First-principles data

Calculations on silicon replacing gallium (site 2 of 3) in Ga₆SbAs₅ (P31m) (1 in 18) with r2SCAN meta-GGA yield a lattice constant a of 7.046 Å, a lattice constant c of 6.645 Å, a mean distance from the doped site to its 4 nearest neighbours of 2.411 Å and a change in volume per atom of 0.535 %.